[r²SCAN+rVV10] InAsSe₃ in R3m: magnetization M = 0.00 Bohr magnetons per atom
[DFT (r2SCAN)] Zr₂OsPtSb₂ in I4̄2d: magnetization M = 0.00 Bohr magnetons per atom